Calculated properties

W2GaC in P63/mmc | PET-OMAD-S (machine-learned potential) (remark: without LO-TO splitting) | highest phonon wavenumber at q = 0 (without LO–TO splitting) 647 cm-1
tetragonal Cu9 Ge1 Zn2 in P4/mmm | HSE06 (remark: without LO-TO splitting) | highest phonon wavenumber at q = 0 (without LO–TO splitting) 221 cm-1